Computed values

| crystal | system | method | remark | result |
|---|---|---|---|---|
| amorphous HfO2 with 6.7 OH per nm² | full inhibitor layer of diethyl disulfide (bound by Et2S2 → Et2S2*), 1.19 nm² cell, 0.8 molecules per nm² | transition-state theory on HSE06-D3(BJ)//r2SCAN+rVV10 | r2SCAN+rVV10 missed its lab check on layers' densities and losses; one more molecule would fit; one patch of a glass that a learned potential made; this layer may not form | common logarithm of k_des in s⁻¹ for the molecularly adsorbed species leaving intact at 150 °C 1.1; common logarithm of k_des in s⁻¹ for the molecularly adsorbed species leaving intact at 250 °C 4.2; common logarithm of k_des in s⁻¹ for the molecularly adsorbed species leaving intact at 350 °C 6.3; common logarithm of k_des in s⁻¹ for the molecularly adsorbed species leaving intact at 450 °C 7.8 |
| clean W(110) | tetrakis(dimethylamido)zirconium adsorbed on a full inhibitor layer of acetylacetone (enol) (bound by Hacac → C5H7O2* + ½ H2; 2.7 per nm²), A = 1.48 nm² per cell | transition-state theory on rev-vdW-DF2//r2SCAN+rVV10 | not checked against measurements; with estimated vibrations | common logarithm of k_des in s⁻¹ for the molecularly adsorbed species leaving intact at 150 °C 12.6 |
| clean Ru(0001) | (2,4-dimethylpentadienyl)(ethylcyclopentadienyl)ruthenium adsorbed on a full inhibitor layer of (dimethylamino)trimethylsilane (bound by SiMe3(NMe2) → SiC5H14N* + ½ H2; 1.9 per nm²), A = 1.57 nm² per cell | transition-state theory on optB88-vdW//r2SCAN+rVV10 | not checked against measurements; with estimated vibrations | common logarithm of k_des in s⁻¹ for the molecularly adsorbed species leaving intact at 150 °C 10.2; common logarithm of k_des in s⁻¹ for the molecularly adsorbed species leaving intact at 250 °C 11.9; common logarithm of k_des in s⁻¹ for the molecularly adsorbed species leaving intact at 350 °C 13.0 |
| methylated amorphous SiO₂ as a model for SiOCH, with 2.8 Si–CH₃ nm⁻² and 1.4 OH nm⁻² | tricarbonyl(trimethylenemethane)ruthenium adsorbed on a full inhibitor layer of HCOOH (bound by HCOOH + OH* → CHO2* + H2O; 1.4 per nm²), less one molecule per cell,, A = 1.45 nm² per cell | transition-state theory on HSE06-D3(BJ)//r2SCAN+rVV10 | not checked against measurements; one patch of a glass that a learned potential made; the slab may have a lower form; with estimated vibrations | common logarithm of k_des in s⁻¹ for the molecularly adsorbed species leaving intact at 150 °C 11.8; common logarithm of k_des in s⁻¹ for the molecularly adsorbed species leaving intact at 250 °C 12.9 |
| clean TiN(100) | tricarbonyl(trimethylenemethane)ruthenium adsorbed on a full inhibitor layer of pivalic acid (bound by tBuCOOH → C5H9O2* + ½ H2; 3.9 per nm²), less one molecule per cell,, A = 1.78 nm² per cell | transition-state theory on optB88-vdW//r2SCAN+rVV10 | not checked against measurements; with estimated vibrations | common logarithm of k_des in s⁻¹ for the molecularly adsorbed species leaving intact at 150 °C 12.0 |
| clean Cu(111) | tetraisopropoxohafnium adsorbed on a full inhibitor layer of butanethiol (bound by BuSH → C4H9S* + ½ H2; 6.1 per nm²), A = 1.48 nm² per cell | transition-state theory on optB88-vdW//r2SCAN+rVV10 | not checked against measurements; with estimated vibrations | common logarithm of k_des in s⁻¹ for the molecularly adsorbed species leaving intact at 150 °C 9.0; common logarithm of k_des in s⁻¹ for the molecularly adsorbed species leaving intact at 250 °C 11.1; common logarithm of k_des in s⁻¹ for the molecularly adsorbed species leaving intact at 350 °C 12.5 |
| Si(100)-(2×1):H with one H per dimer atom | aniline adsorbed, A = 1.18 nm² per cell | transition-state theory on ωB97M-V//r2SCAN+rVV10 | not checked against measurements | common logarithm of k_des in s⁻¹ for the molecularly adsorbed species leaving intact at 150 °C 11.9; common logarithm of k_des in s⁻¹ for the molecularly adsorbed species leaving intact at 250 °C 12.7 |
| a-Si₃N₄ surface bearing 4.3 NH₂ groups and 4.3 NH groups per nm² | tricarbonyl(trimethylenemethane)ruthenium adsorbed on a full inhibitor layer of butanoic acid (bound by nPrCOOH + NH2* → C4H7O2* + NH3; 4.3 per nm²), A = 1.16 nm² per cell | transition-state theory on r2SCAN+rVV10 | not checked against measurements; one patch of a glass that a learned potential made; the slab has a lower form; with estimated vibrations | common logarithm of k_des in s⁻¹ for the molecularly adsorbed species leaving intact at 150 °C 12.2 |